amorphous In-Ga-Zn oxide (In:Ga:Zn = 1:3:2), O atom (bonded to 1 In and 2 Ga at 1.84 to 2.09 Å), defect-free, quenched sample 4
functional: r2SCAN with semicore states
remark: such values missed their lab check; a learned potential made the glass
C_Q (e²qQ/h) of ¹⁷O: 5.54 MHz

amorphous InGaZnO4 (cooled at 270 K/ps), O atom (bonded to 1 In, 1 Ga and 1 Zn; 3.12 Å from the defect) at an O vacancy holding one H (charge +1; as H on metal; the missing O was bonded to 2 In and 2 Zn; nearest metals Zn at 2.0 Å, Zn at 2.0 Å, In at 2.1 Å, Zn at 3.2 Å and Ga at 3.3 Å)
functional: HSE06 on r2SCAN geometries
remark: such values missed their lab check; a learned potential made the glass; includes a lasting rearrangement of the glass
C_Q (e²qQ/h) of ¹⁷O: 4.91 MHz

am-Ga₂O₃, O atom (bonded to 4 Ga; 2.95 Å from the defect) at an O vacancy holding one H (charge +1; as H on metal; the missing O was bonded to 3 Ga; nearest metals Ga at 1.7 Å, Ga at 1.9 Å, Ga at 2.5 Å, Ga at 3.1 Å and Ga at 3.5 Å)
functional: LAK on r2SCAN geometries
remark: such values missed their lab check; a learned potential made the glass
C_Q (e²qQ/h) of ¹⁷O: 2.45 MHz

amorphous In-Ga-Zn oxide (In:Ga:Zn = 2:1:1), O atom (bonded to 1 In, 1 Ga and 1 Zn; 3.97 Å from the defect) at interstitial H (charge +1; as a hydroxyl; nearest metals Zn at 2.2 Å, Ga at 2.4 Å, Zn at 2.4 Å, In at 2.6 Å and In at 2.8 Å)
functional: r2SCAN meta-GGA
remark: such values missed their lab check; a learned potential made the glass
C_Q (e²qQ/h) of ¹⁷O: 4.47 MHz
EFG asymmetry parameter η: 0.52

amorphous Ga-Zn oxide (Ga:Zn = 1:5), O atom (bonded to 1 Ga and 2 Zn; 3.64 Å from the defect) at an O vacancy holding one H (charge -1; as H on metal; the missing O was bonded to 2 Ga and 1 Zn; nearest metals Ga at 1.7 Å, Zn at 1.8 Å, Ga at 2.5 Å, Zn at 3.1 Å and Zn at 3.3 Å)
functional: HSE06 on r2SCAN geometries
remark: such values missed their lab check; a learned potential made the glass; metals trap two of the electrons, and in HSE06 such forms are almost never as stable as charge +1
C_Q (e²qQ/h) of ¹⁷O: 4.79 MHz

amorphous In-Ga-O with In:Ga = 1:2, O atom (bonded to 1 In and 2 Ga at 1.80 to 2.31 Å), defect-free, melt-quenched sample 2
functional: HSE06 on r2SCAN geometries
remark: such values missed their lab check; a learned potential made the glass; the sign means little, as η is near 1
C_Q (e²qQ/h) of ¹⁷O: -5.88 MHz

a-InGaZnO (In:Ga:Zn = 1:4:1), O atom (bonded to 1 In and 2 Ga; 3.56 Å from the defect) at an O vacancy holding two H (charge +2; as one H on metal and a hydroxyl; the missing O was bonded to 3 Ga; nearest metals Ga at 1.8 Å, Ga at 2.4 Å, Ga at 2.8 Å, Ga at 2.9 Å and Ga at 3.1 Å)
functional: HSE06 on r2SCAN geometries
remark: such values missed their lab check; a learned potential made the glass
C_Q (e²qQ/h) of ¹⁷O: 3.75 MHz

amorphous In-Zn-O with In:Zn = 1:3, O atom (bonded to 1 In and 3 Zn; to 1 In and 4 Zn without the defect; 3.80 Å from the defect) at an O vacancy holding one H (charge -1; as H on metal; the missing O was bonded to 1 In and 3 Zn; nearest metals In at 1.4 Å, Zn at 1.8 Å, Zn at 2.1 Å, Zn at 2.7 Å and Zn at 3.3 Å)
functional: LAK on r2SCAN geometries
remark: such values missed their lab check; a learned potential made the glass; it may ionize in a larger cell; metals trap two of the electrons, and in HSE06 such forms are almost never as stable as charge +1
C_Q (e²qQ/h) of ¹⁷O: 2.27 MHz

a-InGaZnO (In:Ga:Zn = 4:1:1), O atom (bonded to 2 In and 1 Zn; 2.73 Å from the defect) at an O vacancy holding one H (charge +1; as H on metal; the missing O was bonded to 3 In and 1 Zn; nearest metals In at 2.0 Å, In at 2.2 Å, Zn at 2.3 Å, In at 2.4 Å and Zn at 3.2 Å)
functional: HSE06 on r2SCAN geometries
remark: such values missed their lab check; a learned potential made the glass
C_Q (e²qQ/h) of ¹⁷O: 5.48 MHz

amorphous In-Ga-Zn oxide (In:Ga:Zn = 1:2:1), O atom (bonded to 1 In, 2 Ga and 1 Zn; 3.78 Å from the defect) at interstitial H (charge -1; as H on metal; nearest metals Ga at 1.7 Å, In at 2.1 Å, In at 2.4 Å, Zn at 2.8 Å and In at 3.0 Å)
functional: LAK on r2SCAN geometries
remark: such values missed their lab check; a learned potential made the glass; usually not the lowest form at this charge; includes a lasting rearrangement of the glass; the sign means little, as η is near 1
C_Q (e²qQ/h) of ¹⁷O: 3.30 MHz

amorphous In-Ga-Zn oxide (In:Ga:Zn = 1:1:4), O atom (bonded to 1 In and 3 Zn at 1.99 to 2.18 Å), defect-free, quenched sample 4
functional: r2SCAN meta-GGA
remark: such values missed their lab check; a learned potential made the glass
C_Q (e²qQ/h) of ¹⁷O: -2.10 MHz
EFG asymmetry parameter η: 0.80

amorphous Ga-Zn-O with Ga:Zn = 5:1, O atom (bonded to 4 Ga; 3.31 Å from the defect) at interstitial H (charge -1; as a hydroxyl; nearest metals Ga at 2.3 Å, Ga at 2.4 Å, Ga at 2.4 Å, Ga at 2.9 Å and Ga at 3.0 Å)
functional: LAK on r2SCAN geometries
remark: such values missed their lab check; a learned potential made the glass; metals trap two of the electrons, and in HSE06 such forms are almost never as stable as charge +1; the sign means little, as η is near 1
C_Q (e²qQ/h) of ¹⁷O: 2.65 MHz

a-InGaZnO (In:Ga:Zn = 10:1:1), O atom (bonded to 4 In; 2.39 Å from the defect) at an O vacancy (charge +2; the missing O was bonded to 4 In; nearest metals In at 2.1 Å, In at 2.4 Å, In at 2.6 Å, In at 2.6 Å and Zn at 3.4 Å)
functional: HSE06 on r2SCAN geometries
remark: such values missed their lab check; a learned potential made the glass
C_Q (e²qQ/h) of ¹⁷O: 2.38 MHz

a-InGaZnO (In:Ga:Zn = 5:1:3), O atom (bonded to 3 In at 2.07 to 2.12 Å), defect-free, melt-quenched sample 3
functional: r2SCAN meta-GGA
remark: such values missed their lab check; a learned potential made the glass
C_Q (e²qQ/h) of ¹⁷O: 4.86 MHz
EFG asymmetry parameter η: 0.29

a-InGaZnO (In:Ga:Zn = 2:1:2), O atom (bonded to 3 In; 3.25 Å from the defect) at an O vacancy (charge 0; the missing O was bonded to 2 In, 1 Ga and 1 Zn; nearest metals Zn at 1.5 Å, In at 1.9 Å, Ga at 2.5 Å, In at 2.6 Å and Zn at 3.1 Å)
functional: LAK on r2SCAN geometries
remark: such values missed their lab check; a learned potential made the glass
C_Q (e²qQ/h) of ¹⁷O: 4.54 MHz

amorphous In-Zn-O with In:Zn = 2:1, O atom (bonded to 4 In; 3.16 Å from the defect) at an O vacancy (charge +2; the missing O was bonded to 4 In; nearest metals In at 2.0 Å, In at 2.1 Å, In at 2.3 Å, In at 2.6 Å and In at 3.4 Å)
functional: LAK on r2SCAN geometries
remark: such values missed their lab check; a learned potential made the glass
C_Q (e²qQ/h) of ¹⁷O: -2.14 MHz

amorphous In-Ga-O with In:Ga = 3:1, O atom (bonded to 3 In and 1 Ga; 3.58 Å from the defect) at interstitial H (charge -1; as H on metal; nearest metals In at 1.8 Å, In at 1.9 Å, Ga at 3.1 Å, In at 3.2 Å and In at 3.4 Å)
functional: HSE06 on r2SCAN geometries
remark: such values missed their lab check; a learned potential made the glass; usually not the lowest form at this charge; includes a lasting rearrangement of the glass
C_Q (e²qQ/h) of ¹⁷O: -2.75 MHz

amorphous In-Zn-O with In:Zn = 5:1, O atom (bonded to 4 In; to 3 In without the defect; 2.20 Å from the defect) at an O vacancy holding one H (charge +1; as H on metal; the missing O was bonded to 4 In; nearest metals In at 2.2 Å, In at 2.3 Å, In at 2.5 Å, In at 2.7 Å and Zn at 2.9 Å)
functional: HSE06 on r2SCAN geometries
remark: such values missed their lab check; a learned potential made the glass; the sign means little, as η is near 1
C_Q (e²qQ/h) of ¹⁷O: -0.79 MHz

amorphous In-Ga-O with In:Ga = 2:1, O atom (bonded to 4 In; 2.70 Å from the defect) at interstitial H (charge -1; as H on metal; nearest metals In at 1.9 Å, In at 1.9 Å, In at 2.8 Å, In at 3.0 Å and In at 3.3 Å)
functional: LAK on r2SCAN geometries
remark: such values missed their lab check; a learned potential made the glass; usually not the lowest form at this charge; includes a lasting rearrangement of the glass
C_Q (e²qQ/h) of ¹⁷O: 2.41 MHz

a-InGaZnO (In:Ga:Zn = 4:2:3), O atom (bonded to 3 In and 1 Ga at 1.92 to 2.27 Å), defect-free, melt-quenched sample 3
functional: r2SCAN meta-GGA
remark: such values missed their lab check; a learned potential made the glass
C_Q (e²qQ/h) of ¹⁷O: -2.00 MHz
EFG asymmetry parameter η: 0.79

a-InGaZnO (In:Ga:Zn = 1:1:2), O atom (bonded to 2 In, 1 Ga and 1 Zn; 2.58 Å from the defect) at an O vacancy (charge 0; the missing O was bonded to 1 In, 1 Ga and 2 Zn; nearest metals Zn at 1.6 Å, In at 1.9 Å, Zn at 2.3 Å, Ga at 2.5 Å and Zn at 3.2 Å)
functional: r2SCAN meta-GGA
remark: such values missed their lab check; a learned potential made the glass; it may ionize in a larger cell; includes a lasting rearrangement of the glass
C_Q (e²qQ/h) of ¹⁷O: -3.20 MHz
EFG asymmetry parameter η: 0.59

amorphous In-Ga-O with In:Ga = 1:1, O atom (bonded to 1 In and 3 Ga at 1.92 to 2.19 Å), defect-free, melt-quenched sample 1
functional: LAK on r2SCAN geometries
remark: such values missed their lab check; a learned potential made the glass; the sign means little, as η is near 1
C_Q (e²qQ/h) of ¹⁷O: -1.54 MHz

amorphous In2O3, O atom (bonded to 3 In; to 4 In without the defect; 2.73 Å from the defect) at interstitial H (charge -1; as a hydroxyl; nearest metals In at 2.6 Å, In at 2.7 Å, In at 2.8 Å, In at 2.9 Å and In at 3.0 Å)
functional: LAK on r2SCAN geometries
remark: such values missed their lab check; a learned potential made the glass; metals trap two of the electrons, and in HSE06 such forms are almost never as stable as charge +1; includes a lasting rearrangement of the glass
C_Q (e²qQ/h) of ¹⁷O: 5.09 MHz

amorphous In-Ga-O with In:Ga = 1:5, O atom (bonded to 3 Ga; 2.75 Å from the defect) at an O vacancy holding one H (charge +1; as H on metal; the missing O was bonded to 3 Ga; nearest metals Ga at 1.8 Å, Ga at 2.2 Å, Ga at 2.3 Å, Ga at 2.8 Å and Ga at 3.4 Å)
functional: LAK on r2SCAN geometries
remark: such values missed their lab check; a learned potential made the glass
C_Q (e²qQ/h) of ¹⁷O: 5.43 MHz